Computed values

formula & system & theory & remark & +4/+2 trap level above the valence band edge of amorphous InGaZnO4 [eV] \\
\hline
an O vacancy with added 2 H near the interface of amorphous SiO2 on amorphous InGaZnO4 & 3.1 Å into the amorphous InGaZnO4 from interface 2 & HISS & one site in one model; the glass itself may hold the carrier; the passivant doesn't stay bonded at the defect; an unsure charge correction; the same calculation in HSE06 missed its lab check & 2.80 \\